First-principles data

formula; symmetry; system; method; remark; highest Γ-point phonon frequency [cm-1]
rubidium indium selenide RbInSe; Cmcm, No. 63; -; MACE-MPA-0 (machine-learned potential); without LO-TO splitting; 119
Cd2SeTe; P-4m2, No. 115; -0.8% biaxial strain parallel to (001); PET-OMAD-S+D3(BJ) (machine-learned potential); without LO-TO splitting; 183
CaMgSi; Pnma; +2.4% uniaxial strain along [001]; r²SCAN; without LO-TO splitting; 297
intermetallic Hf2GaAl; Cmmm, No. 65; -; GGA-PBE; without LO-TO splitting; 293
zirconium tantalum carbide ZrTa2C3; P-3m1, No. 164; uniaxially strained by +2.4% along [0001], zero transverse strain; PET-OMAD-S (machine-learned potential); without LO-TO splitting; 648
AlBPSb; R3m; on the lattice of GaBPSb; PBEsol+D3(BJ); without LO-TO splitting; 714
Al4TeSe2S; -; sheet, +4% uniaxial strain in its plane, at right angles to a shortest lattice vector, other dimensions held; PET-OMAD-S+D3(BJ) (machine-learned potential); without LO-TO splitting; 449
SnSiC2; P-4m2; +0.5% biaxial strain in the (100) plane; GGA-PBEsol; without LO-TO splitting; 700
GaAl2PAs2; P3m1, No. 156; uniaxially strained by +1% along [0001], zero transverse strain; GGA-PBEsol; without LO-TO splitting; 413
intermetallic RhPt2Pd2Au3; P2/m, No. 10; -; PET-OMat-S (machine-learned potential); without LO-TO splitting; 195
indium tin telluride InSnTe2; P4/mmm, No. 123; -; r²SCAN; without LO-TO splitting; 97
hcp elemental ruthenium; -; +3.38% shear, axes [0001] and [1-100]; MACE-MPA-0 (machine-learned potential); without LO-TO splitting; 211
ReO3-type tungstic oxide; -; -; rVV10; without LO-TO splitting; 562
LaY4N5; R-3m; -; r²SCAN; without LO-TO splitting; 555
LaScN2; P4/mmm; -; LDA; "doubtful: differences from other cells or methods may come from unequal k-meshes, smearings or other settings; without LO-TO splitting"; 486
gallium aluminum nitride GaAlN2; P3m1, No. 156; -; GGA-PBEsol; without LO-TO splitting; 700